Calculated properties

r2SCAN+rVV10 predicts that the reaction O-H* + Mo(C6H6)2 → O-Mo(C6H6)(C6H6·H)* at a full inhibitor layer of acetic acid (bound by AcOH + OH* → C2H3O2* + H2O; 3.4 per nm²), less one molecule per cell, on amorphous SiO$_{2}$ film surface with an areal OH density of 4.1/nm² (1.45 nm² of surface per supercell) (remark: not checked against measurements; a structure isn't fully relaxed; an unconfirmed saddle; one patch of a glass that a learned potential made; the slab has a lower form) has a saddle-point energy relative to the isolated reactants of 1.17 eV and an inhibitor-induced shift in transition-state energy (inhibited minus uninhibited surface, each at its best site) of 1.17 eV.